KCrAs2O7 (space group C2), (001) in-plane biaxial strain of -4.5% by PBEsol => magnetic moment 0.27 μB per atom
MnBi2Te4 (space group R-3m) by r²SCAN => magnetic moment 0.71 μB per atom
Zr11VO24 (space group Pmm2) by HSE06 => magnetic moment 0.03 μB per atom
NaBaMnF6 (space group Cc) by r²SCAN => magnetic moment 0.44 μB per atom
Mo3Ru6Co (space group P3m1) by PBEsol => magnetic moment 0.13 μB per atom
RuCo3Ni (space group R3m) by PBEsol => magnetic moment 0.98 μB per atom
CuF2, 2D form by RPBE+D3 => magnetic moment 0.00 μB per atom
La2RuAlO6 (space group I4/m) by BLYP => magnetic moment 0.10 μB per atom
NiGa2S4 (space group C2/m), +1% strain applied along the [010] axis by rev-vdW-DF2 => magnetic moment 0.00 μB per atom
CaLu2CrO6 (space group R-3) by PBE => magnetic moment 0.20 μB per atom
spinel MgCr2S4 by LAK => magnetic moment 0.86 μB per atom
Ba3Mn2O5 (space group Immm) by PBE+U => magnetic moment 0.91 μB per atom